crystal, symmetry, case, theory, remark, result
monoclinic HfO2, P21/c, "Ag on Hf's site, net spin 0 μB at charge +1 and 1 μB at charge 0", DD-r2SCAN, one charge is never the lowest (negative U); one vibration describes it poorly; from an extrapolated curve; such values missed their lab check, "S_HR in charge state +1, from the geometry of charge state 0 57"
a-In–Ga–Zn–O with cation ratio In:Ga:Zn = 1:3:2, -, "O atom (neighbours Ga at 1.83 Å (which has 3 O), Zn at 1.89 Å (4 O), Zn at 2.08 Å (4 O); 2.8 Å from the defect) at an O vacancy holding two H (charge 0; as two H on metals; the missing O was bonded to 2 Ga and 1 Zn; nearest metals Ga at 1.7 Å, Zn at 2.0 Å, Ga at 2.0 Å, Ga at 3.1 Å and In at 3.4 Å)", LAK on r2SCAN geometries, such values missed their lab check; a learned potential made the glass, ¹⁷O QCC (C_Q) 3.32 MHz; η_Q 0.43
gaseous CFI, -, name: fluoroiodomethylene, CCSD(T)//ωB97X-D3(BJ), not checked against measurements, EA_v 1.06 eV; electron affinity (adiabatic) 1.54 eV; vertical detachment energy of the anion 1.95 eV
a shorted capacitor of wurtzite Ga0.67Sc0.33N (0001) between Pt(111) electrodes, -, "8 cation planes thick, ordered alloy with zigzag chains of the rarer cation, fcc Pt strained to fit the film, abrupt single-domain model, planes counted from the interface that the polarization points away from", r2SCAN+rVV10, not checked against measurements, mean QTAIM charge of the cations in cation plane 7 1.70 e; mean QTAIM charge of the cations in cation plane 8 1.59 e